- magnesium amidoborane monoammoniate(100) surface [P21/c], terminated by half a layer of H over half a layer of H, N, half a layer of H and B, from the bulk band edges: DFT-HSE06 electron affinity -0.6 eV
- InVO2(SeO3)2 [Pm]: DFT-r2SCAN convex hull distance ΔE_hull 0.0 meV/atom, cohesive energy of the solid 4.42 eV/atom, density 4.45 g/cm3; vs experimental value: density = 4.498 g/cm³ (calculated from cell, X-ray diffraction)
- Ca2LaZn4Si4 [Immm], neutral Zn vacancy, site 4j at 0.5 0 0.25, Zn-rich: DFT-r2SCAN formation energy 1.0 eV
- Ho5Sb3 [P63/mcm], (0001) surface, ending in half a plane of Ho over Ho3Sb3: r²SCAN+rVV10 work function 2.9 eV
- zinc-blende SiGe [F-43m], Sb on Si's site next to a vacancy of Si, an ordered alloy: DFT-HSE06 (remark: Sb_Si–v_Si(+1) can rearrange into a lower defect; Sb_Si–v_Si(0) can rearrange into a lower defect; Sb_Si–v_Si can rearrange into a lower defect) donor level (+/0) above Ev 0.26 eV, donor level (+/0) below Ec 0.83 eV
- scheelite-type CaMoO4 [I41/a], neutral O vacancy, O-rich: DFT-r2SCAN energy of formation with atoms fixed at their unrelaxed positions 5.55 eV, change in net magnetisation 0.0 μB
- Zr5GaSn3 [P63/mcm], neutral Zr vacancy, site 4d at 1/3 2/3 0, Zr-rich: DFT-r2SCAN formation energy 2.4 eV
- Cu6Hg3As4S12 [R3], interstitial H: r²SCAN with HSE06 band edges (remark: further charges may be stable) transition level (+/−) above Ev 0.71 eV, transition level (+/−) below Ec 0.54 eV
- α-beryllium iodide [Ibam], Cu at an interstitial site (Cu_i): DFT-HSE06 transition level (+/−) above Ev 3.17 eV, transition level (+/−) below Ec 1.61 eV
- CaAg2IrF8(10-1) surface [P2/m], terminated by 2 F over F: DFT-r2SCAN local magnetic moment of the topmost Ir atoms 0.43 μB
- Zn4B6O13 [I-43m], interstitial H: DFT-HSE06 transition level (+/−) above Ev 4.17 eV, transition level (+/−) below Ec 1.30 eV
- V5Ga2C3(0001) surface [R-3m], terminated by V over C and, on the other side, terminated by Ga over V, C and V: DFT-r2SCAN average surface energy 2.50 J/m^2, average of the principal surface stresses (mean of both faces, tension positive) 1.5 N/m
- Sr2Sc2(B2O5)(BO3)2(010) surface [P-1], terminated by O over SrO, from the bulk band edges: DFT-HSE06 ionization potential (IP) 7.3 eV
- cubic double perovskite Ba2ScTaO6, Sc on the Ta site (ScTa): r²SCAN with HSE06 band edges (remark: further charges may be stable) unpaired-electron count n_unp at a net charge of 0 0.00, unpaired-electron count n_unp at a net charge of -1 1, unpaired-electron count n_unp at a net charge of -2 0.00
- Ba3Zr2TiO9(10-12) surface [P-3m1], terminated by half a layer of O over Ba3Zr2TiO3: DFT-r2SCAN surface energy σ 1.3 J/m^2
- LiGeBO4 [I-4], H at an interstitial site (H_i): DFT-HSE06 transition level (+/−) above Ev 4.80 eV, transition level (+/−) below Ec 1.99 eV